Calculated properties

free pair of neutral carbon and zirconium atoms, collision: head-on, energy: CM frame, electronic state: lowest found; scalar-relativistic Hartree-Fock (remark: not checked against measurements); distance of closest approach r_0 at E = 1 eV 1.446 Å; distance of closest approach r_0 at E = 3 eV 1.374 Å; distance of closest approach r_0 at E = 10 eV 1.223 Å; distance of closest approach r_0 at E = 30 eV 1.042 Å; distance of closest approach r_0 at E = 100 eV 0.818 Å; distance of closest approach r_0 at E = 300 eV 0.606 Å
free pair of neutral helium and gallium atoms, collision: head-on, energy: CM frame, electronic state: lowest found; scalar-relativistic MP2 (remark: not checked against measurements); distance of closest approach r_0 at E = 1000 eV 0.2272 Å; distance of closest approach r_0 at E = 3000 eV 0.128 Å
an isolated pair of neutral He and Rh atoms, lowest electronic state found, head-on collision, by centre-of-mass energy; scalar-relativistic MP2 (remark: not checked against measurements); distance of closest approach r_0 at E = 1 eV 1.428 Å; distance of closest approach r_0 at E = 10 eV 1.060 Å; distance of closest approach r_0 at E = 30 eV 0.850 Å; distance of closest approach r_0 at E = 100 eV 0.621 Å; distance of closest approach r_0 at E = 300 eV 0.4401 Å; distance of closest approach r_0 at E = 1000 eV 0.270 Å
an isolated pair of neutral Ne and Y atoms, lowest electronic state found, head-on collision, by centre-of-mass energy; scalar-relativistic LDA (remark: not checked against measurements); distance of closest approach r_0 at E = 1 eV 1.963 Å; distance of closest approach r_0 at E = 3 eV 1.718 Å; distance of closest approach r_0 at E = 10 eV 1.454 Å; distance of closest approach r_0 at E = 30 eV 1.195 Å; distance of closest approach r_0 at E = 100 eV 0.902 Å; distance of closest approach r_0 at E = 300 eV 0.680 Å
free pair of neutral manganese and lanthanum atoms, collision: head-on, energy: CM frame, electronic state: lowest found; scalar-relativistic LDA (remark: not checked against measurements); distance of closest approach r_0 at E = 1 eV 1.602 Å; distance of closest approach r_0 at E = 3 eV 1.548 Å; distance of closest approach r_0 at E = 10 eV 1.434 Å; distance of closest approach r_0 at E = 30 eV 1.270 Å; distance of closest approach r_0 at E = 100 eV 1.051 Å; distance of closest approach r_0 at E = 300 eV 0.845 Å
an isolated pair of neutral Fe and Tc atoms, lowest electronic state found, head-on collision, by centre-of-mass energy; scalar-relativistic CCSD(T) (remark: not checked against measurements); distance of closest approach r_0 at E = 10 eV 1.391 Å; distance of closest approach r_0 at E = 30 eV 1.217 Å; distance of closest approach r_0 at E = 100 eV 0.999 Å; distance of closest approach r_0 at E = 300 eV 0.797 Å; distance of closest approach r_0 at E = 1000 eV 0.598 Å; distance of closest approach r_0 at E = 3000 eV 0.4188 Å
free pair of neutral carbon and iron atoms, collision: head-on, energy: CM frame, electronic state: lowest found; scalar-relativistic PBE0 (remark: not checked against measurements); distance of closest approach r_0 at E = 1000 eV 0.3349 Å; distance of closest approach r_0 at E = 3000 eV 0.2075 Å
free pair of neutral hafnium and platinum atoms, collision: head-on, energy: CM frame, electronic state: lowest found; scalar-relativistic CCSD(T) (remark: not checked against measurements; lacks spin-orbit coupling, which matters here); distance of closest approach r_0 at E = 1 eV 1.752 Å; distance of closest approach r_0 at E = 3 eV 1.707 Å; distance of closest approach r_0 at E = 10 eV 1.600 Å; distance of closest approach r_0 at E = 30 eV 1.436 Å; distance of closest approach r_0 at E = 100 eV 1.207 Å
free pair of neutral titanium and arsenic atoms, collision: head-on, energy: CM frame, electronic state: lowest found; scalar-relativistic PBE0 (remark: not checked against measurements); distance of closest approach r_0 at E = 1 eV 1.763 Å; distance of closest approach r_0 at E = 3 eV 1.682 Å; distance of closest approach r_0 at E = 10 eV 1.510 Å; distance of closest approach r_0 at E = 30 eV 1.285 Å; distance of closest approach r_0 at E = 100 eV 1.017 Å; distance of closest approach r_0 at E = 300 eV 0.771 Å
an isolated pair of neutral Li and Y atoms, lowest electronic state found, head-on collision, by centre-of-mass energy; scalar-relativistic MP2 (remark: not checked against measurements); distance of closest approach r_0 at E = 1 eV 2.079 Å; distance of closest approach r_0 at E = 30 eV 1.027 Å; distance of closest approach r_0 at E = 100 eV 0.725 Å; distance of closest approach r_0 at E = 300 eV 0.501 Å; distance of closest approach r_0 at E = 1000 eV 0.3069 Å; distance of closest approach r_0 at E = 3000 eV 0.1764 Å
an isolated pair of neutral P and Sc atoms, lowest electronic state found, head-on collision, by centre-of-mass energy; scalar-relativistic LDA (remark: not checked against measurements); distance of closest approach r_0 at E = 1000 eV 0.4426 Å; distance of closest approach r_0 at E = 3000 eV 0.2872 Å
free pair of neutral nitrogen and silver atoms, collision: head-on, energy: CM frame, electronic state: lowest found; scalar-relativistic LDA (remark: not checked against measurements); distance of closest approach r_0 at E = 1 eV 1.482 Å; distance of closest approach r_0 at E = 3 eV 1.405 Å; distance of closest approach r_0 at E = 10 eV 1.253 Å; distance of closest approach r_0 at E = 30 eV 1.062 Å; distance of closest approach r_0 at E = 100 eV 0.831 Å; distance of closest approach r_0 at E = 300 eV 0.635 Å